Computed values

crystal & case & functional & remark & E(q = +5, R_eq of q = +4) − E(q = +5, R_eq of q = +5) [eV] & Huang–Rhys factor for lattice relaxation after the charge-state change +4 → +5, evaluated in charge state +5 & effective phonon energy at charge +5, +5/+4 configuration coordinate [meV] & E(q = +4, R_eq of q = +5) − E(q = +4, R_eq of q = +4) [eV] & Huang–Rhys factor for lattice relaxation after the charge-state change +5 → +4, evaluated in charge state +4 & effective phonon energy at charge +4, +5/+4 configuration coordinate [meV] \\
\hline
alpha-alumina & Se replacing O, total magnetization (μB): 1 for q = +5, 0 for q = +4 & HISS & it has rearranged away from the named sites; an unsure charge correction; such values missed their lab check & 1.42 & 35 & 32 & 1.38 & 28 & 41 \\